Calculated properties

Task: estimate the r2SCAN+SOC result for Hᵢ (q = 0) in Hf₂ZrRhAu₂Al₃ (space group Amm2, orthorhombic) (periodic cell with 36 atoms).
Answer: DOS within ~0.4 eV of E_F 0.433 states/eV per atom